DFT results

crystal; symmetry; case; functional; remark; result
MgGeI4; -; freestanding sheet; PET-OMat-S (machine-learned potential); without LO-TO splitting; top zone-centre optical mode 231 cm⁻¹
Sn6SSe5; C2/m; -; PET-OMat-S (machine-learned potential); -; "G_VRH 22.39 GPa; Young's modulus (Voigt–Reuss–Hill average) 58.22 GPa"
TaAl5; P6322; -; PBE; -; volume 16.3 Å³/atom
LiScF4; R-3m; -; PBEsol; doubtful; direction-averaged hole mass mh (harmonic mean) 2.431 m_0